First-principles data

lutetium-doped Hf0.5Zr0.5O2 in the polar Pca2_1 phase, Lu on 6.25% of cation sites with compensating V_O on 1.56% of O sites, (001) film at 0% biaxial strain, one quasi-random Hf15Zr15Lu2O63 cell by r²SCAN+rVV10 -> average anion off-centring along the polar direction, relative to the fluorite sites 0.272 Å